## M-phase (P21/c) HfO2 (001) film with 6 layers of metal ions and vacuum on both sides, 2×1 in-plane supercell, bare slab, 2 Sm replacing Hf plus 1 O vacancy in a 53 Å² cell, dopants in the topmost cation layer
r2SCAN on r2SCAN+rVV10 geometries results
remark: the same calculation in r2SCAN+rVV10 missed its lab check; includes a lasting rearrangement of the host; the doped film is only metastable with the dopants in the middle
E_seg, energy with the dopants at the segregated site minus that with them at the film center: -1.313 eV per Sm